Simulation summary

We ran HSE06-D3(BJ)//r²SCAN+rVV10 on the etch step (*O)SiF3 + HF(g) → *OH + SiF4(g) (HF breaking the last Si-O back bond; once the site has reacted with 2 HF) on α-cristobalite SiO2(101) surface with 4.9 NH2 groups per nm² (1.63 nm² surface cell) (remark: not checked against measurements; a better way to the gas may need less; the surface is metastable, as it has a lower form) and found that its desorption energy of the gas-phase product is 0.45 eV.
We ran HSE06-D3(BJ)//r²SCAN+rVV10 with a CCSD(T) cluster correction on the etch step (*N)2(*NH)Si(OH) + HF(g) + H2O(g) → (*N)(*NH)SiF(OH) + *NH + H2O(g) (HF breaking the Si-N back bond (to *N), with H2O as the proton's relay) on β-Si3N4(0001) with 6.0 OH and 6.0 NH per nm² (1.50 nm² cell) (remark: not checked against measurements; a better way to the gas may need less; the surface is metastable, as it has a lower form) and found that its desorption energy of the gas-phase product is 0.49 eV.